{"formula": "reactant complex (RC) for the ligand-exchange reaction TiHF₃ + AlH₃ → TiH₂F₂ + AlH₂F in the gas phase", "case": "spin multiplicity 1", "xc": "ωB97X-D3(BJ)", "Al–F distance (bond formed in the reaction) [angstrom]": 3.68, "Al–F Mayer BO (bond made in the reaction)": 0.00}
{"formula": "first-order saddle point on the gas-phase ligand-exchange pathway from SiHF₃ + AlH₃ to SiH₂F₂ + AlH₂F", "case": "reaction path with 2S+1 = 1", "xc": "ωB97X-D3(BJ)", "d(Al–F) of the forming bond [angstrom]": 1.84, "BO_Mayer(Al–F) of the forming bond": 0.54}
{"formula": "the reactant complex of the gas-phase ligand exchange ZrH2F2 + AlH3 → ZrH3F + AlH2F", "case": "singlet", "xc": "ωB97X-D3(BJ)", "Al–F distance (bond formed in the reaction) [angstrom]": 3.93, "Al–F Mayer BO (bond made in the reaction)": 0.00}
{"formula": "product-side complex on the gas-phase ligand-exchange pathway from Hf(CH₃)₂F₂ + Al(CH₃)₃ to Hf(CH₃)₃F + Al(CH₃)₂F", "case": "spin multiplicity 1", "xc": "ωB97X-D3(BJ)", "Al–F distance (bond formed in the reaction) [angstrom]": 1.82, "Al–F Mayer BO (bond made in the reaction)": 0.58}